{"compound": "La2Ni3Ga", "space_group": "P63/mmc", "method": "GGA-PBEsol", "volumetric mass density [g/cc]": 7.43, "energy relative to competing phases [meV atom⁻¹]": 75, "density of states at the Fermi energy [per eV per atom]": 0.78}
{"compound": "In2SbTe", "space_group": "P4/mmm", "method": "r²SCAN, with independent particles", "imaginary refractive index k of the film at 193 nm": 1.98, "n (film, λ = 193 nm)": 1.14}
{"compound": "Hg2AgSbF6", "space_group": "P-31m", "method": "HSE", "calculated electronic band gap [eV]": 0.00}
{"compound": "Ba2LuBiO6", "space_group": "R-3", "method": "r²SCAN", "atomic volume [Å³ per atom]": 15.5}